Computed values

the HfPd2Au (1 1 0) surface (space group P4/mmm, No. 123) (7.3 Å film) was studied in r2SCAN+SOC, where its mean density of states in a window of roughly ±0.2 eV centred on EF equals 0.428 states/eV per atom.
A neutral Cu(Au) center (next to 1 Cu, 4 In and 3 Sn) in Au2CuIn2Sn (space group R3m, No. 160) (24-atom cell, from the pure elements) was studied in hybrid DFT (HSE06) (remark: doubtful: it includes the strain energy of another functional's geometry), where its ΔEf equals 0.5 eV.
A Si(O) center in CdIn2O4 (space group I4_1/amd, No. 141) (1 in 16) was studied in WC (remark: doubtful: the moment doesn't fit the electron count, so bands are partly filled on this k-mesh), where its total magnetic moment per cell equals 0.556 μB and its largest local magnetic moment (spin contribution) equals 0.109 μB.
Within DFT (r2SCAN), the NaFeGe2O6 (0 0 1) surface (space group C2/c, No. 15) (7.9 Å film) (remark: not the ground state) is found to have an EA of 6.4 eV.
Pd3Se (space group Cmcm) was studied in r2SCAN-L, where its mean density of states in a window of roughly ±0.2 eV centred on EF equals 0.387 states/eV per atom.
A Se(P) center in CrCoP (space group Pnma, No. 62) (1 in 8) was studied in MACE-MPA-0 (machine-learned potential), where its substitution energy E_sub equals 2.2 eV.
Within r2SCAN+D3(BJ), a neutral Cu(i) center in Pt2S3Se (space group P3m1, No. 156) (36-atom cell, from the pure elements) is found to have a ΔEf of 1.2 eV.
An Au(Cd) center in chalcopyrite CdSnP2 (space group I-42d, No. 122) (1 in 8) was studied in r2SCAN+D3(BJ), where its substitution energy E_sub equals 1.1 eV.